{"compound": "Sr2CrVO6", "space_group": "Fm-3m", "system": "neutral B interstitial defect (B_i), 40-atom cell, chemical potentials of the pure elements", "method": "GGA-PBE", "remark": "doubtful", "ΔE_f [eV]": 0.7}
{"compound": "Ag4AuCuSn6", "space_group": "R-3", "method": "LAK", "remark": "doubtful: it includes the strain energy of another functional's geometry", "Au5CuSn6–Ag5CuSn6 mixing energy (R-3 endmembers as reference) [meV/atom]": 11.72}
{"compound": "NiPd", "system": "(110) surface slab, thickness ≈ 8 Å, indexed as {100} in the underlying cubic cell, Cu substituted for the outermost Ni", "method": "GGA-PBEsol", "mean NN distance [Å]": 2.569, "distance between the outermost atomic planes [Å]": 5.710, "substituent–host nearest-neighbor distance in the film [Å]": 2.549}
{"compound": "Sc2InGaO6", "space_group": "P-3m1", "system": "neutral Ga-on-Sc antisite (GaSc), 30-atom cell, chemical potentials of the pure elements", "method": "GGA-PBE", "remark": "doubtful: it includes the strain energy of another functional's geometry", "ΔE_f [eV]": 3.7}
{"compound": "HfTiV2O8", "space_group": "P1", "method": "GGA-PBEsol", "V/N [Å³/atom]": 11}
{"compound": "CdMgTe2 (11-20)", "space_group": "P3m1", "system": "4.6 Å thin film", "method": "r2SCAN meta-GGA", "surface energy σ [J/m^2]": 0.3}
{"compound": "thortveitite-type Mg2As2O7", "space_group": "C2/m", "method": "r2SCAN meta-GGA", "shortest interatomic distance [Å]": 1.681}
{"compound": "SrPb (010)", "space_group": "Cmcm", "system": "6.1 Å thin film", "method": "PET-MAD-S 1.6 (machine-learned potential)", "surface energy σ [J/m^2]": 0.3}
{"compound": "SnGe4", "space_group": "Cm", "system": "As substituting for Sn (site 2 of 2), 1 in 6", "method": "GGA-PBE", "density of states within about 0.4 eV of the Fermi energy [states/eV per atom]": 0.132}
{"compound": "KO3Br", "system": "(11-20) surface slab, ~12 Å thick, outermost O replaced by S", "method": "PBE0@PBE", "ionization energy [eV]": 7.6}
{"compound": "Fe", "space_group": "Fm-3m", "system": "(111) surface, 11.8 Å film", "method": "DFT-LDA", "remark": "doubtful", "density of states within about 0.2 eV of the Fermi energy [states/eV per atom]": 1.885}
{"compound": "zinc-blende gallium(III) arsenide", "system": "Fe atom occupying a Ga lattice site (FeGa), 1 in every 16 substituted", "method": "r2SCAN meta-GGA", "energy of substitution [eV]": 1.6}